Calculated properties

When a neutral vacant Nb site (Va_Nb) in CaTiNbIr2 (I-4m2) (pure-element reservoirs, 25-atom supercell) is calculated with DFT-PBEsol, the formation energy E_f is 3.08 eV.
When a neutral Nb-on-Zr antisite (site 2 of 2) in Zr2Ti2NbN5 (R3m) (40-atom cell, from the pure elements) is calculated with DFT-HSE06 (remark: doubtful: it includes the strain energy of another functional's geometry), the formation energy E_f is 1.21 eV.
When a neutral vacant Ni site (Va_Ni) (next to 2 Au and 6 Sn) in Ni3Au2CuSn6 (P-3m1) (pure-element reservoirs, 36-atom supercell) is calculated with r2SCAN+rVV10, the formation energy E_f is 0.59 eV.
When a neutral Ge-on-Ti antisite (10-fold site) in Ti4ZnGe7 (I-4m2) (48-atom cell, from the pure elements) is calculated with DFT-r2SCAN, the formation energy E_f is 4.12 eV.